First-principles data

monoclinic β-Ga₂O₃ (C2/m) with 8.33% of the Ga atoms replaced by Mn (3.2×10²¹ cm⁻³), periodic array of neutral dopants, site beside 6 O, at the undoped r2SCAN lattice, site symmetry m, no spin-orbit coupling / HSE06 on r2SCAN geometries (remark: not checked against measurements; another form is close in energy, and other methods may prefer it) / calculated mean energy of the second-lowest spin-majority Mn d level within the gap, measured from the valence-band maximum 4.04 eV / calculated bottom of the second-lowest majority-spin Mn d level in the gap (above the valence band edge) 3.85 eV / calculated top of the second-lowest majority-spin Mn d level in the gap (above the valence band edge) 4.13 eV / occupancy of the second-lowest-lying majority-spin Mn d gap state 0.0 % / share on Mn of the second-lowest majority-spin Mn d level in the gap 67 %